{"compound": "La2MgS4", "space_group": "Fd-3m", "method": "HSE06", "ΔHf [eV atom⁻¹]": -2.07}
{"compound": "LiWIn26P26", "space_group": "F-43m", "method": "r²SCAN+rVV10", "ΔHf [eV atom⁻¹]": -0.19}
{"compound": "Co4Ga3Ge", "space_group": "Im-3m", "method": "r2SCAN", "ΔHf [eV atom⁻¹]": -0.12}
{"compound": "Mg17Ni18RhO36", "space_group": "P-1", "method": "r²SCAN+U", "ΔHf [eV atom⁻¹]": -2.07}
{"compound": "CaTh(PO4)2", "space_group": "Pc", "method": "r2SCAN", "ΔHf [eV atom⁻¹]": -3.21}
{"compound": "Y3IrS6", "space_group": "Ia-3", "method": "r2SCAN", "ΔHf [eV atom⁻¹]": -1.76}
{"compound": "AgNb2Se4", "space_group": "Cmce", "method": "r2SCAN", "ΔHf [eV atom⁻¹]": -0.85}
{"compound": "LaTiSbO6", "space_group": "P312", "method": "r2SCAN", "ΔHf [eV atom⁻¹]": -2.84}
{"compound": "ZnBe2S3", "space_group": "Cc", "method": "r2SCAN", "ΔHf [eV atom⁻¹]": -1.13}
{"compound": "CsInSn3Se2S6", "space_group": "P-3m1", "method": "r²SCAN+rVV10", "ΔHf [eV atom⁻¹]": -0.72}
{"compound": "β-SnF2", "space_group": "P212121", "lab value": "SnF2 (C2/c): formation enthalpy -648.5 kJ/mol (298.15 K)", "method": "r2SCAN", "ΔHf [eV atom⁻¹]": -2.40}
{"compound": "MgB2N2", "space_group": "R-3m", "method": "r2SCAN", "ΔHf [eV atom⁻¹]": -0.70}
{"compound": "In32Sb2Te15S31", "space_group": "Cm", "method": "HSEsol", "ΔHf [eV atom⁻¹]": -0.54}
{"compound": "FrMgSb", "space_group": "Pnma", "method": "r2SCAN", "ΔHf [eV atom⁻¹]": -0.58}
{"compound": "CrVO3", "space_group": "R-3", "method": "HSE06", "ΔHf [eV atom⁻¹]": -2.56}
{"compound": "PmSmMgSiO6", "space_group": "P21", "method": "r2SCAN", "ΔHf [eV atom⁻¹]": -3.42}